First-principles data

| Compound | System | Method | Remark | Isotropic ¹⁷O hyperfine coupling [MHz] | Principal ¹⁷O hyperfine value (smallest in size) [MHz] | Principal ¹⁷O hyperfine value (middle in size) [MHz] | Principal ¹⁷O hyperfine value (largest in size) [MHz] |
|---|---|---|---|---|---|---|---|
| am-Ga$_2$O$_3$ | O atom (neighbours Ga at 1.85 Å (which has 4 O), Ga at 1.86 Å (4 O), Ga at 1.91 Å (3 O); 2.91 Å from the defect) at an O vacancy holding one H (charge 0; as H on metal; the missing O was bonded to 3 Ga; nearest metals Ga at 1.8 Å, Ga at 2.0 Å, Ga at 2.2 Å, Ga at 3.2 Å and Ga at 3.3 Å) | LAK on r2SCAN geometries | not checked against measurements; a learned potential made the glass; this form is never the stable one in HSE06 | -95.0 | -87.0 | -88.0 | -111 |
| amorphous indium gallium oxide with an atomic In:Ga ratio of 1:5 | O atom (neighbours Ga at 1.83 Å (which has 4 O), Ga at 1.90 Å (5 O), Ga at 1.94 Å (5 O); H at 2.26 Å; 2.26 Å from the defect) at interstitial H (charge 0; as H on metal; nearest metals Ga at 2.1 Å, Ga at 2.1 Å, Ga at 2.6 Å, Ga at 3.0 Å and Ga at 3.1 Å) | HSE06 on r2SCAN geometries | a learned potential made the glass; this form is never the stable one in HSE06 | -26.4 | -13.2 | -13.9 | -52.1 |